Simulation summary

Calculations on molybdenum on the hafnium site in HfZrC in Pmn21 (1 in every 8 substituted) with LDA yield a density of electronic states g(E) within roughly 0.4 eV on either side of the Fermi level of 0.609 states/eV per atom.
Calculations on zinc-blende SiGe with GFN1-xTB (tight binding) yield a G_H of 39.31 GPa, a VRH Young's modulus of 100.7 GPa, an alloy formation energy referenced to the Fd-3m phases of silicon and germanium of -50.89 meV per atom, a VRH Poisson's ratio of 0.281, a longitudinal sound speed in the polycrystalline material of 5.972 km s⁻¹ and a v_t (polycrystal) of 3.298 km s⁻¹.
Calculations on the L12 Fe3Ge(111) surface (d_slab = 4.1 Å) with PBEsol yield a density of electronic states g(E) within roughly 0.2 eV on either side of the Fermi level of 1.131 states/eV per atom and a maximum spin magnetic moment on a single atom of 2.330 μ_B.
Calculations on a 2D slab of TiSSe in R3m (5-layer) with LDA yield a computed band-gap energy of 0.0 eV.